Relaxed structures from a DFT study of a Si dangling bond (backed by three Si) near the interface of HfO2 on Si(001)

They can include metastable forms and reference structures, such as a clean host or a free molecule. Learned potentials proposed many of the starting structures, and made any amorphous part.

A reaction's end (H7Hf39NO90Si104), relaxed in r2SCAN:
241
Lattice="10.8885 0 0 0 10.8885 0 -0.3885 -0.5417 31.6355" pbc="T T T"
H 8.38 0.643 0.245
O 1.382 9.334 0.168
O 1.18 4.134 0.276
Si 7.645 8.397 0.384
Si 0.203 10.446 0.409
Si 5.37 10.733 0.428
Si 2.406 3.072 0.541
Si 5.838 4.985 0.745
Si 10.855 5.173 0.654
Si 2.433 8.199 0.707
Si 7.444 3.199 0.805
Si 1.245 1.309 1.682
Si 9.355 9.458 1.708
Si 6.533 1.344 1.884
Si 3.975 4.108 1.928
Si 6.703 6.812 1.901
Si 3.949 9.511 1.889
Si 9.309 4.029 1.97
Si 1.143 6.735 1.963
Si 8.028 -0.028 3.125
Si 2.559 0.014 3.184
Si 10.742 2.6 3.163
Si 5.296 8.135 3.241
Si 10.642 8.135 3.216
Si 5.21 2.668 3.305
Si 2.587 5.437 3.276
Si 8.055 5.487 3.314
Si 1.204 4.009 4.547
Si 1.166 9.518 4.528
Si 6.682 9.514 4.546
Si 3.876 1.315 4.644
Si 9.365 1.3 4.553
Si 6.631 4.071 4.586
Si 3.918 6.805 4.623
Si 9.391 6.804 4.678
Si 5.301 -0.041 5.929
Si 10.708 -0.041 5.934
Si 8.011 2.689 5.912
Si 10.766 5.392 5.942
Si 2.528 8.166 5.928
Si 2.532 2.693 5.973
Si 5.272 5.42 5.963
Si 7.999 8.169 5.966
Si 1.168 1.327 7.303
Si 6.649 1.331 7.298
Si 9.374 4.046 7.279
Si 3.91 4.055 7.326
Si 1.212 6.771 7.315
Si 6.639 6.795 7.302
Si 3.919 9.499 7.282
Si 9.362 9.505 7.332
Si 2.558 -0.026 8.629
Si 8.02 5.425 8.622
Si 7.997 -0.025 8.686
Si 5.285 2.687 8.668
Si 10.716 2.697 8.659
Si 2.564 5.419 8.698
Si 5.261 8.135 8.654
Si 10.72 8.126 8.673
Si 3.893 1.321 10.016
Si 9.368 1.35 10.027
Si 1.185 4.043 10.043
Si 6.666 4.081 9.986
Si 3.942 6.776 10.049
Si 9.36 6.753 10.031
Si 1.221 9.499 9.998
Si 6.607 9.49 10.029
Si -0.124 -0.01 11.346
Si 5.231 -0.037 11.387
Si 2.548 2.675 11.402
Si 8.023 2.749 11.357
Si 5.312 5.396 11.387
Si 10.726 5.407 11.413
Si 2.569 8.149 11.376
Si 7.95 8.086 11.368
Si 6.585 1.426 12.634
Si 9.36 9.492 12.593
Si 3.942 4.031 12.734
Si 1.246 6.767 12.733
Si 1.199 1.322 12.802
Si 9.37 4.058 12.803
Si 6.63 6.726 12.816
Si 3.889 9.484 12.797
Si 7.992 0.043 13.814
Si 10.694 8.145 13.965
Si 5.276 2.693 14.141
Si 2.651 5.411 14.104
Si 5.224 8.082 14.149
Si 2.549 -0.032 14.199
Si -0.121 2.724 14.177
Si 8.002 5.367 14.215
Si 6.689 9.591 15.157
Si 9.243 1.319 15.307
Si 9.476 6.762 15.419
Si 1.127 9.416 15.434
Si 1.317 4.088 15.525
Si 3.968 1.3 15.572
Si 6.601 4.019 15.615
Si 3.928 6.723 15.647
Si 8.118 8.338 16.437
Si 10.334 10.599 16.557
Si 0.345 5.863 16.725
Si 1.988 7.617 16.667
Si 5.558 -0.02 16.754
Si 7.686 2.287 16.798
Si 2.917 2.958 16.898
Si 5.147 5.2 17.109
O 9.186 9.483 17.2
O 6.641 1.101 17.337
O 6.982 7.643 17.329
O 4.034 4.016 17.575
O 10.594 0.427 18.019
H 8.387 2.832 17.986
O 5.004 9.882 17.962
H 2.165 8.052 18.071
O -0.008 5.414 18.236
O 2.359 2.317 18.295
O 5.736 5.753 18.536
Hf 5.971 7.995 19.031
Hf 9.231 10.227 19.3
O 7.714 8.983 19.401
Hf 0.996 1.395 19.462
O 1.67 10.289 19.537
O 3.904 7.878 19.575
Hf 3.673 9.99 19.7
O 10.577 2.838 19.784
O 8.577 6.149 19.839
O 8.088 0.895 19.873
O 4.334 1.05 19.93
O 5.974 3.01 20.017
Hf 10.113 4.857 19.974
Hf 3.946 3.157 20.209
O 10.113 8.739 20.297
Hf 6.826 4.949 20.434
O 2.484 4.547 20.488
O 5.483 9.71 20.616
O 8.503 3.775 20.654
O 6.515 7.123 20.74
O 10.487 0.374 20.776
Hf 6.251 0.871 20.765
O 2.091 1.963 21.072
O 4.816 5.051 21.056
Hf 3.339 6.608 21.136
Hf 8.381 7.844 21.158
Hf 9.208 2.004 21.375
O 0.352 5.281 21.544
Hf 0.859 9.578 21.472
O 1.524 7.644 21.577
O 2.951 10.066 21.632
O 7.609 9.913 21.878
O 7.301 1.939 22.167
O 4.066 2.864 22.248
Hf 1.661 3.808 22.284
O 4.418 7.666 22.327
O 9.142 6.353 22.407
O 6.903 4.949 22.485
O 5.243 0.452 22.641
O -0.225 2.83 22.553
Hf 3.197 0.864 22.745
O 10.188 8.74 22.844
Hf 5.692 9.113 22.754
O 3.043 5.424 22.937
Hf 0.165 6.77 22.998
Hf 5.029 4.52 23.228
O 7.418 7.973 23.232
O 1.074 -0.243 23.255
O 9.235 0.766 23.355
O 2.036 2.259 23.681
Hf 8.622 9.765 23.697
Hf 7.834 6.021 24.001
Hf 0.204 1.481 24.081
Hf 6.776 1.494 24.075
O 0.867 5.043 24.058
O 1.646 7.724 24.346
O 6.055 3.279 24.415
O 6.686 10.362 24.446
O 3.291 -0.253 24.493
O 5.718 6.009 24.5
O 9.937 6.666 24.831
O 4.961 8.603 24.752
Hf 2.627 5.98 24.95
O 3.675 4.225 25.098
O 8.552 4.44 25.192
Hf 1.654 9.575 25.26
O 5.103 1.354 25.533
O 0.238 2.864 25.536
O 8.04 1.535 25.703
O 8.888 9.622 25.684
O 0.708 0.398 25.792
Hf 10.515 4.81 25.76
O 7.646 7.051 25.83
Hf 4.775 10.295 25.898
Hf 5.67 7.269 26.088
Hf 4.368 2.974 26.431
O 1.409 5.661 26.545
O 3.665 6.819 26.498
Hf 9.403 7.775 26.561
O 0.352 8.697 26.733
Hf 7.77 3.304 26.788
O 3.049 9.471 26.775
O 5.914 4.215 26.886
O 6.241 9.213 27.034
Hf 8 -0.126 27.252
O 2.478 2.711 27.338
Hf 0.458 1.831 27.352
O 9.746 3.391 27.35
O 9.882 5.997 27.501
O 4.472 0.344 27.905
O 9.794 0.509 27.873
O 7.017 1.692 27.881
Hf 2.318 6.688 28.112
O 6.122 6.755 28.111
O 8.89 8.904 28.2
O 1.426 0.23 28.528
O 4.694 2.97 28.732
O 7.794 4.304 28.736
O 3.657 5.322 28.728
Hf -0.063 9.721 28.666
Hf 3.138 9.96 28.789
Hf 5.812 4.917 28.859
Hf 10.093 4.634 29.008
O 1.651 8.472 28.996
O 0.511 2.981 29.089
O 6.954 -0.41 29.157
Hf 2.488 3.629 29.154
O 1.18 5.381 29.178
O 4.407 8.488 29.242
Hf 6.386 8.509 29.165
Hf 5.663 1.212 29.286
H 7.523 3.101 30.137
O 7.506 7.391 30.489
O 10.265 10.202 30.517
O 4.454 0 30.648
H 8.011 1.607 30.555
N 7.25 2.272 30.689
O 2.768 2.439 30.735
O 5.432 4.812 30.801
O 9.739 5.066 30.913
H 8.24 -0.172 31.232
H 2.704 6.974 31.193
O 6.092 9.033 31.589

A reaction's end (H7Hf39NO90Si104), relaxed in r2SCAN:
241
Lattice="10.8885 0 0 0 10.8885 0 -0.3885 -0.5417 31.6355" pbc="T T T"
O 1.344 9.361 0.136
O 1.191 4.091 0.28
Si 7.645 8.366 0.352
Si 0.176 10.486 0.412
Si 5.343 10.678 0.408
Si 2.452 3.059 0.518
Si 7.554 3.08 0.611
Si 5.935 4.935 0.698
Si -0.003 5.152 0.689
Si 2.404 8.226 0.672
Si 1.277 1.31 1.685
Si 9.341 9.457 1.678
Si 6.596 1.3 1.792
Si 4.044 4.088 1.886
Si 6.731 6.778 1.878
Si 3.94 9.483 1.887
Si 9.315 4.003 1.978
Si 1.178 6.732 1.95
Si 8.042 -0.041 3.103
Si 2.576 0.002 3.184
Si 5.275 2.633 3.239
Si 10.777 2.605 3.162
Si 2.64 5.422 3.242
Si 5.313 8.104 3.215
Si 10.655 8.13 3.185
Si 8.078 5.469 3.306
Si 9.392 1.288 4.531
Si 1.249 4.006 4.529
Si 1.177 9.505 4.515
Si 6.696 9.495 4.52
Si 3.924 1.307 4.608
Si 6.656 4.045 4.561
Si 3.946 6.785 4.612
Si 9.416 6.796 4.656
Si 5.323 -0.058 5.91
Si 10.724 -0.054 5.922
Si 2.577 2.683 5.948
Si 8.036 2.672 5.894
Si 5.297 5.394 5.946
Si 10.797 5.385 5.92
Si 2.547 8.15 5.909
Si 8.02 8.157 5.946
Si 1.197 1.319 7.276
Si 6.67 1.317 7.282
Si 3.935 4.042 7.319
Si 9.399 4.037 7.255
Si 1.232 6.761 7.304
Si 6.661 6.778 7.282
Si 3.936 9.487 7.263
Si 9.377 9.493 7.32
Si 2.576 -0.037 8.612
Si 10.74 2.687 8.638
Si 8.042 5.411 8.606
Si 5.279 8.12 8.636
Si 8.014 -0.037 8.676
Si 5.307 2.672 8.658
Si 2.582 5.406 8.686
Si 10.737 8.115 8.661
Si 3.909 1.309 10.004
Si 9.387 1.343 10.011
Si 1.2 4.032 10.033
Si 6.686 4.071 9.975
Si 9.376 6.742 10.02
Si 3.958 6.767 10.037
Si 1.236 9.491 9.986
Si 6.62 9.478 10.017
Si -0.11 -0.019 11.336
Si 8.04 2.739 11.347
Si 5.244 -0.049 11.379
Si 2.563 2.663 11.392
Si 5.327 5.385 11.376
Si 10.739 5.397 11.405
Si 2.582 8.141 11.366
Si 7.964 8.075 11.357
Si 6.597 1.417 12.626
Si 9.37 9.485 12.584
Si 3.953 4.023 12.725
Si 1.256 6.762 12.726
Si 1.211 1.313 12.795
Si 9.382 4.049 12.798
Si 6.64 6.718 12.807
Si 3.897 9.476 12.792
Si 8 0.033 13.809
Si 10.702 8.14 13.96
Si 5.284 2.685 14.136
Si 2.659 5.403 14.096
Si 5.233 8.072 14.144
Si 2.555 -0.041 14.198
Si -0.111 2.714 14.171
Si 8.009 5.359 14.209
Si 6.691 9.585 15.155
Si 9.251 1.309 15.302
Si 9.478 6.76 15.414
Si 1.128 9.412 15.438
Si 1.321 4.085 15.52
Si 3.972 1.297 15.572
Si 6.605 4.014 15.613
Si 3.932 6.714 15.642
Si 8.118 8.333 16.438
Si 10.329 10.591 16.566
Si 0.344 5.859 16.723
Si 1.992 7.61 16.664
Si 5.562 -0.023 16.755
Si 7.694 2.283 16.79
Si 2.916 2.956 16.898
Si 5.149 5.196 17.11
O 9.18 9.477 17.207
O 6.65 1.096 17.332
O 6.98 7.638 17.329
O 4.037 4.01 17.582
O 10.576 0.425 18.027
H 8.396 2.825 17.979
O 5.008 9.886 17.97
H 2.175 8.04 18.068
O -0.019 5.415 18.234
O 2.345 2.327 18.296
O 5.731 5.754 18.539
Hf 5.967 7.998 19.029
Hf 9.207 10.239 19.314
O 7.7 8.985 19.403
Hf 0.977 1.403 19.463
O 1.663 10.302 19.544
O 3.903 7.898 19.58
Hf 3.669 10.007 19.711
O 10.555 2.843 19.783
O 8.564 6.152 19.849
O 8.061 0.908 19.892
O 4.313 1.072 19.929
O 5.956 3.021 20.042
Hf 10.102 4.863 19.974
Hf 3.918 3.179 20.195
O 10.098 8.753 20.306
O 2.463 4.569 20.478
Hf 6.815 4.961 20.453
O 5.477 9.744 20.636
O 8.488 3.781 20.664
O 6.504 7.132 20.749
O 10.468 0.385 20.784
Hf 6.224 0.917 20.783
O 2.063 1.975 21.073
O 4.798 5.072 21.054
Hf 3.324 6.633 21.139
Hf 8.369 7.856 21.172
Hf 9.19 2.015 21.388
O 0.336 5.29 21.548
Hf 0.846 9.593 21.478
O 1.509 7.658 21.577
O 2.939 10.079 21.641
O 7.629 9.897 21.878
O 7.289 1.95 22.203
O 4.012 2.901 22.232
Hf 1.654 3.823 22.284
O 4.41 7.68 22.336
O 9.13 6.357 22.419
O 6.885 4.931 22.508
O -0.238 2.843 22.554
O 5.217 0.486 22.657
Hf 3.173 0.88 22.75
Hf 5.694 9.127 22.755
O 3.013 5.459 22.931
O 10.185 8.749 22.857
Hf 0.153 6.781 23
Hf 4.985 4.549 23.219
O 7.408 7.968 23.243
O 1.061 -0.215 23.255
O 9.211 0.784 23.399
O 2.025 2.282 23.693
Hf 8.615 9.769 23.713
Hf 7.831 6.015 24.017
Hf 0.189 1.506 24.087
Hf 6.766 1.485 24.114
O 0.854 5.063 24.073
O 1.623 7.757 24.347
O 5.874 3.216 24.416
O 6.684 10.36 24.406
O 3.271 -0.217 24.521
O 5.731 6 24.513
O 9.93 6.68 24.848
O 4.962 8.608 24.763
Hf 2.602 6.025 24.961
O 3.645 4.285 25.084
O 8.543 4.434 25.234
Hf 1.618 9.596 25.276
O 0.212 2.887 25.536
O 5.167 1.3 25.657
O 8.838 9.639 25.711
O 0.691 0.43 25.798
O 7.993 1.536 25.777
Hf 10.52 4.843 25.78
O 7.652 7.065 25.833
Hf 4.713 10.265 25.934
Hf 5.682 7.267 26.092
Hf 4.419 3.017 26.355
O 3.686 6.832 26.49
O 1.413 5.718 26.575
Hf 9.395 7.795 26.58
O 0.307 8.762 26.732
O 2.989 9.449 26.793
Hf 7.833 3.29 26.876
O 5.989 4.2 26.871
O 6.208 9.206 27.071
Hf 7.986 -0.136 27.309
O 2.491 2.713 27.292
Hf 0.483 1.852 27.35
O 9.808 3.439 27.392
O 9.88 6.031 27.533
O 4.392 0.283 27.941
O 9.784 0.538 27.891
O 7.08 1.695 28.038
Hf 2.419 6.733 28.146
O 6.153 6.725 28.111
O 8.88 8.933 28.222
O 1.409 0.234 28.549
O 4.696 2.957 28.649
O 3.714 5.303 28.689
Hf -0.1 9.746 28.698
O 7.819 4.233 28.815
Hf 5.861 4.879 28.869
Hf 3.076 9.932 28.858
Hf 10.204 4.687 29.036
O 1.575 8.475 29.016
O 0.563 2.993 29.105
Hf 2.551 3.621 29.113
O 4.277 8.33 29.143
O 6.898 -0.439 29.218
O 1.257 5.402 29.194
Hf 6.291 8.473 29.184
Hf 5.581 1.172 29.255
H 8.246 2.715 30.033
H 8.342 1.111 30.469
O 7.491 7.363 30.452
O 10.191 10.301 30.545
O 4.35 -0.145 30.61
O 2.808 2.428 30.704
N 8.434 2.07 30.821
O 5.399 4.844 30.786
H 6.113 2.157 30.929
O 9.785 5.054 30.935
H 9.411 2.176 31.1
H 2.675 7.022 31.147
O 6.045 8.962 31.538

A reaction's end (H7Hf39NO90Si104), relaxed in r2SCAN:
241
Lattice="10.8885 0 0 0 10.8885 0 -0.3885 -0.5417 31.6355" pbc="T T T"
O 1.344 9.315 0.184
O 1.19 4.156 0.26
Si 7.617 8.374 0.388
Si 0.165 10.434 0.398
Si 5.338 10.698 0.427
Si 2.403 3.083 0.537
Si 10.854 5.184 0.642
Si 5.77 5.001 0.744
Si 2.399 8.182 0.715
Si 7.349 3.2 0.767
Si 1.213 1.31 1.649
Si 9.308 9.471 1.692
Si 6.493 1.329 1.853
Si 9.255 4.025 1.879
Si 3.936 4.118 1.95
Si 6.667 6.806 1.908
Si 3.914 9.496 1.891
Si 1.113 6.731 1.984
Si 7.993 -0.019 3.107
Si 10.69 2.605 3.107
Si 2.527 0.022 3.165
Si 5.267 8.133 3.245
Si 10.606 8.149 3.205
Si 5.185 2.661 3.292
Si 2.55 5.438 3.297
Si 8.035 5.471 3.286
Si 9.337 1.31 4.529
Si 1.149 4.003 4.528
Si 1.139 9.526 4.515
Si 6.651 9.522 4.537
Si 3.844 1.316 4.632
Si 6.609 4.067 4.57
Si 3.89 6.807 4.63
Si 9.356 6.804 4.657
Si 5.27 -0.036 5.922
Si 10.68 -0.033 5.917
Si 7.986 2.69 5.901
Si 10.732 5.397 5.929
Si 2.499 8.174 5.922
Si 2.494 2.694 5.954
Si 5.25 5.416 5.953
Si 7.97 8.171 5.951
Si 1.14 1.329 7.293
Si 6.623 1.334 7.288
Si 3.879 4.055 7.31
Si 9.346 4.051 7.27
Si 1.183 6.774 7.304
Si 6.614 6.796 7.292
Si 3.892 9.503 7.276
Si 9.336 9.508 7.316
Si 2.533 -0.021 8.622
Si 10.692 2.703 8.65
Si 7.995 5.429 8.616
Si 5.237 8.137 8.645
Si 7.973 -0.022 8.675
Si 5.258 2.69 8.657
Si 2.54 5.422 8.686
Si 10.695 8.132 8.662
Si 3.871 1.324 10.009
Si 9.346 1.353 10.018
Si 1.164 4.046 10.035
Si 6.642 4.085 9.977
Si 3.919 6.778 10.04
Si 9.338 6.758 10.023
Si 1.199 9.502 9.99
Si 6.586 9.493 10.02
Si 10.745 -0.005 11.339
Si 8.002 2.754 11.348
Si 5.213 -0.033 11.38
Si 2.53 2.68 11.396
Si 5.292 5.4 11.38
Si 10.708 5.413 11.406
Si 7.931 8.092 11.361
Si 2.549 8.154 11.369
Si 6.569 1.429 12.628
Si 9.343 9.496 12.588
Si 3.925 4.035 12.728
Si 1.23 6.772 12.728
Si 1.183 1.326 12.796
Si 9.353 4.062 12.796
Si 6.612 6.731 12.809
Si 3.871 9.487 12.792
Si 7.979 0.049 13.81
Si 10.679 8.151 13.96
Si 5.261 2.698 14.136
Si 2.638 5.417 14.099
Si 5.21 8.087 14.146
Si 2.534 -0.027 14.195
Si -0.135 2.73 14.171
Si 7.987 5.373 14.208
Si 6.678 9.596 15.153
Si 9.233 1.323 15.305
Si 9.463 6.766 15.415
Si 1.113 9.42 15.432
Si 1.307 4.093 15.521
Si 3.957 1.304 15.569
Si 6.589 4.024 15.609
Si 3.916 6.726 15.646
Si 8.109 8.345 16.434
Si 10.322 10.604 16.559
Si 0.334 5.867 16.722
Si 1.977 7.622 16.666
Si 5.551 -0.013 16.752
Si 7.677 2.295 16.792
Si 2.911 2.964 16.895
Si 5.142 5.205 17.109
O 9.174 9.489 17.201
O 6.632 1.11 17.335
O 6.973 7.65 17.326
O 4.03 4.018 17.58
O 10.586 0.428 18.023
H 8.377 2.842 17.982
O 5.004 9.89 17.964
H 2.155 8.054 18.07
O -0.015 5.415 18.233
O 2.353 2.324 18.294
O 5.735 5.756 18.536
Hf 5.977 7.999 19.034
Hf 9.226 10.232 19.31
O 7.72 8.979 19.402
Hf 0.994 1.397 19.461
O 1.676 10.296 19.538
O 3.912 7.892 19.576
Hf 3.682 10.002 19.702
O 10.574 2.839 19.786
O 8.577 6.147 19.84
O 8.086 0.902 19.886
O 4.33 1.065 19.932
O 5.978 3.014 20.029
Hf 10.116 4.858 19.974
Hf 3.941 3.172 20.191
O 10.12 8.743 20.298
Hf 6.833 4.956 20.442
O 2.487 4.562 20.478
O 5.495 9.732 20.621
O 8.506 3.776 20.661
O 6.521 7.128 20.748
O 10.489 0.377 20.786
Hf 6.247 0.907 20.775
O 4.821 5.063 21.05
O 2.088 1.971 21.067
Hf 3.346 6.621 21.133
Hf 8.39 7.848 21.167
Hf 9.214 2.01 21.385
O 0.358 5.278 21.543
Hf 0.865 9.581 21.473
O 1.529 7.647 21.569
O 2.955 10.072 21.632
O 7.643 9.893 21.876
O 7.314 1.946 22.192
O 4.05 2.887 22.23
Hf 1.675 3.811 22.28
O 4.426 7.675 22.33
O 9.151 6.347 22.408
O 6.909 4.933 22.496
O 5.253 0.473 22.644
O -0.214 2.829 22.559
Hf 3.211 0.872 22.737
Hf 5.714 9.115 22.749
O 10.2 8.737 22.845
O 3.044 5.443 22.926
Hf 0.175 6.769 22.992
Hf 5.02 4.535 23.216
O 7.432 7.962 23.241
O 1.085 -0.243 23.263
O 9.234 0.778 23.397
O 2.054 2.262 23.681
Hf 8.638 9.761 23.707
Hf 7.854 6.005 24.011
Hf 0.223 1.485 24.086
Hf 6.806 1.492 24.109
O 0.882 5.047 24.059
O 1.654 7.741 24.334
O 5.955 3.237 24.416
O 6.703 10.361 24.417
O 3.326 -0.243 24.491
O 5.751 5.994 24.511
O 9.955 6.659 24.831
O 4.998 8.597 24.755
Hf 2.633 6.008 24.945
O 3.679 4.261 25.08
O 8.569 4.421 25.224
Hf 1.683 9.588 25.255
O 0.27 2.868 25.538
O 5.173 1.321 25.618
O 8.888 9.627 25.697
O 0.754 0.409 25.795
O 8.023 1.526 25.774
Hf 10.545 4.815 25.766
O 7.677 7.048 25.832
Hf 4.795 10.271 25.908
Hf 5.705 7.257 26.095
Hf 4.439 3.015 26.374
O 3.691 6.847 26.475
O 1.44 5.678 26.551
Hf 9.428 7.779 26.558
O 0.371 8.714 26.719
O 3.066 9.497 26.788
Hf 7.846 3.293 26.878
O 5.991 4.194 26.906
O 6.257 9.202 27.053
Hf 8.041 -0.135 27.311
O 2.565 2.692 27.321
Hf 0.53 1.836 27.351
O 9.827 3.402 27.375
O 9.924 6.01 27.511
O 9.854 0.503 27.863
O 4.524 0.308 27.953
O 7.132 1.698 28.036
Hf 2.401 6.69 28.118
O 6.163 6.73 28.11
O 8.922 8.904 28.2
O 1.461 0.226 28.561
O 3.737 5.294 28.65
Hf -0.03 9.704 28.654
O 4.768 2.951 28.764
O 7.863 4.31 28.772
Hf 3.15 9.941 28.829
Hf 5.899 4.892 28.903
Hf 10.183 4.665 29.018
O 1.669 8.465 28.999
O 0.614 2.994 29.075
Hf 2.588 3.622 29.141
O 6.971 -0.446 29.209
O 1.271 5.385 29.185
O 4.381 8.407 29.209
Hf 6.37 8.477 29.179
Hf 5.665 1.167 29.29
H 8.778 2.544 30.195
H 9.007 0.958 30.446
H 10.276 1.948 30.472
O 7.472 7.345 30.497
O 10.23 10.129 30.496
O 4.413 -0.06 30.632
N 9.304 1.878 30.755
O 2.805 2.448 30.751
O 5.342 4.871 30.81
H 6.869 2.346 30.89
O 9.806 5.154 30.895
H 2.67 6.959 31.2
O 6.073 9.015 31.574

A reaction's end (H7Hf39NO90Si104), relaxed in r2SCAN:
241
Lattice="10.8885 0 0 0 10.8885 0 -0.3885 -0.5417 31.6355" pbc="T T T"
H 8.371 0.638 0.238
O 1.377 9.334 0.167
O 1.177 4.134 0.275
Si 7.643 8.398 0.382
Si 0.199 10.447 0.407
Si 5.366 10.733 0.426
Si 2.403 3.073 0.539
Si 5.835 4.986 0.743
Si 10.852 5.174 0.652
Si 2.429 8.2 0.704
Si 7.441 3.2 0.803
Si 1.242 1.31 1.68
Si 9.351 9.459 1.706
Si 6.531 1.344 1.881
Si 3.972 4.109 1.926
Si 6.7 6.813 1.899
Si 3.945 9.511 1.886
Si 9.306 4.03 1.968
Si 1.141 6.736 1.961
Si 8.025 -0.028 3.123
Si 2.557 0.016 3.182
Si 10.739 2.601 3.161
Si 5.293 8.136 3.239
Si 10.639 8.136 3.213
Si 5.208 2.669 3.302
Si 2.584 5.438 3.274
Si 8.052 5.488 3.312
Si 1.201 4.011 4.545
Si 1.163 9.519 4.526
Si 6.679 9.515 4.544
Si 3.873 1.316 4.642
Si 9.363 1.301 4.551
Si 6.629 4.071 4.583
Si 3.915 6.806 4.621
Si 9.389 6.805 4.675
Si 5.298 -0.04 5.927
Si 10.706 -0.041 5.932
Si 8.009 2.69 5.91
Si 10.763 5.393 5.94
Si 2.525 8.167 5.926
Si 2.53 2.694 5.971
Si 5.269 5.421 5.96
Si 7.996 8.171 5.964
Si 1.165 1.328 7.3
Si 6.646 1.332 7.296
Si 9.371 4.048 7.276
Si 3.907 4.056 7.324
Si 1.209 6.772 7.313
Si 6.637 6.795 7.299
Si 3.916 9.5 7.279
Si 9.359 9.506 7.329
Si 2.556 -0.025 8.626
Si 8.017 5.426 8.62
Si 7.994 -0.023 8.684
Si 5.282 2.688 8.666
Si 10.713 2.698 8.657
Si 2.561 5.42 8.695
Si 5.259 8.136 8.652
Si 10.717 8.127 8.67
Si 3.89 1.322 10.013
Si 9.365 1.351 10.025
Si 1.182 4.044 10.041
Si 6.664 4.082 9.984
Si 3.939 6.777 10.046
Si 9.357 6.754 10.028
Si 1.219 9.5 9.995
Si 6.604 9.491 10.027
Si -0.126 -0.009 11.344
Si 5.229 -0.036 11.385
Si 2.546 2.676 11.4
Si 8.02 2.75 11.354
Si 5.309 5.397 11.385
Si 10.723 5.409 11.411
Si 7.948 8.088 11.366
Si 2.566 8.15 11.374
Si 6.583 1.427 12.632
Si 9.357 9.493 12.591
Si 3.94 4.032 12.731
Si 1.244 6.769 12.731
Si 1.197 1.323 12.799
Si 9.368 4.059 12.801
Si 6.627 6.727 12.813
Si 3.886 9.485 12.795
Si 7.99 0.045 13.811
Si 10.691 8.146 13.962
Si 5.274 2.694 14.139
Si 2.649 5.413 14.101
Si 5.222 8.083 14.147
Si 2.546 -0.031 14.197
Si -0.124 2.726 14.174
Si 7.999 5.368 14.213
Si 6.686 9.592 15.154
Si 9.241 1.32 15.305
Si 9.473 6.763 15.417
Si 1.124 9.417 15.431
Si 1.314 4.09 15.522
Si 3.965 1.301 15.569
Si 6.598 4.02 15.613
Si 3.925 6.724 15.645
Si 8.116 8.339 16.434
Si 10.331 10.6 16.555
Si 0.342 5.865 16.723
Si 1.986 7.619 16.665
Si 5.555 -0.019 16.751
Si 7.684 2.289 16.795
Si 2.914 2.959 16.895
Si 5.144 5.201 17.106
O 9.183 9.484 17.197
O 6.639 1.102 17.334
O 6.98 7.644 17.326
O 4.031 4.017 17.572
O 10.591 0.428 18.016
H 8.385 2.834 17.984
O 5.002 9.883 17.96
H 2.162 8.053 18.069
O -0.011 5.416 18.234
O 2.356 2.318 18.291
O 5.733 5.755 18.534
Hf 5.968 7.997 19.028
Hf 9.229 10.229 19.298
O 7.712 8.985 19.399
Hf 0.994 1.397 19.46
O 1.668 10.291 19.535
O 3.902 7.879 19.573
Hf 3.67 9.992 19.698
O 10.575 2.84 19.782
O 8.574 6.151 19.837
O 8.086 0.897 19.87
O 4.332 1.052 19.927
O 5.972 3.012 20.014
Hf 10.111 4.859 19.972
Hf 3.944 3.159 20.208
O 10.111 8.741 20.295
Hf 6.823 4.951 20.432
O 2.481 4.549 20.485
O 5.481 9.712 20.614
O 8.5 3.776 20.652
O 6.512 7.124 20.737
O 10.485 0.376 20.773
Hf 6.249 0.873 20.763
O 2.089 1.965 21.07
O 4.813 5.052 21.054
Hf 3.337 6.61 21.134
Hf 8.378 7.846 21.155
Hf 9.205 2.006 21.373
O 0.349 5.283 21.542
Hf 0.856 9.58 21.47
O 1.522 7.646 21.575
O 2.948 10.068 21.63
O 7.607 9.915 21.875
O 7.298 1.941 22.165
O 4.064 2.866 22.245
Hf 1.658 3.81 22.281
O 4.416 7.668 22.324
O 9.14 6.356 22.405
O 6.9 4.951 22.483
O 5.24 0.454 22.639
O -0.228 2.832 22.551
Hf 3.194 0.866 22.743
O 10.186 8.743 22.843
Hf 5.689 9.115 22.751
O 3.041 5.426 22.935
Hf 0.163 6.772 22.995
Hf 5.027 4.521 23.226
O 7.415 7.975 23.23
O 1.072 -0.24 23.253
O 9.233 0.769 23.353
O 2.034 2.262 23.679
Hf 8.62 9.767 23.694
Hf 7.831 6.023 23.998
Hf 0.201 1.483 24.079
Hf 6.774 1.496 24.072
O 0.865 5.045 24.056
O 1.644 7.726 24.345
O 6.053 3.281 24.413
O 6.683 10.364 24.444
O 3.288 -0.251 24.491
O 5.715 6.011 24.498
O 9.935 6.668 24.829
O 4.958 8.605 24.75
Hf 2.624 5.982 24.948
O 3.673 4.226 25.096
O 8.55 4.442 25.19
Hf 1.651 9.577 25.257
O 5.1 1.356 25.531
O 0.235 2.867 25.534
O 8.038 1.537 25.701
O 8.885 9.624 25.682
O 0.705 0.4 25.79
Hf 10.512 4.813 25.758
O 7.644 7.053 25.828
Hf 4.772 10.297 25.896
Hf 5.668 7.271 26.086
Hf 4.365 2.976 26.429
O 1.406 5.663 26.544
O 3.663 6.821 26.496
Hf 9.4 7.777 26.559
O 0.349 8.7 26.732
Hf 7.768 3.306 26.785
O 3.045 9.473 26.773
O 5.91 4.217 26.884
O 6.238 9.215 27.032
Hf 7.997 -0.124 27.249
Hf 0.455 1.833 27.349
O 2.475 2.713 27.336
O 9.743 3.393 27.348
O 9.88 5.999 27.498
O 4.468 0.346 27.903
O 9.791 0.511 27.871
O 7.013 1.694 27.878
Hf 2.316 6.69 28.11
O 6.119 6.757 28.109
O 8.887 8.906 28.197
O 1.423 0.232 28.526
O 4.691 2.972 28.73
O 7.791 4.306 28.734
O 3.655 5.324 28.727
Hf -0.067 9.723 28.664
Hf 3.135 9.962 28.786
Hf 5.809 4.919 28.857
Hf 10.09 4.636 29.006
O 1.647 8.474 28.994
O 0.508 2.983 29.087
O 6.951 -0.408 29.155
Hf 2.486 3.631 29.152
O 1.178 5.383 29.176
O 4.402 8.489 29.238
Hf 6.382 8.511 29.163
Hf 5.66 1.214 29.284
H 7.518 3.108 30.135
O 7.503 7.393 30.486
O 10.261 10.204 30.515
O 4.451 0 30.645
H 8.013 1.616 30.55
N 7.248 2.276 30.687
O 2.765 2.441 30.733
O 5.43 4.814 30.799
O 9.735 5.066 30.911
H 8.228 -0.172 31.222
H 2.7 6.976 31.189
O 6.088 9.033 31.586
